According to PBEsol, beta-Ti3Au [No. 223] has a calculated density of 8.83 g cm⁻³, a formation energy ΔEcp relative to the most competing phases of -135 meV atom⁻¹ and a N(EF) of 0.87 per eV per atom.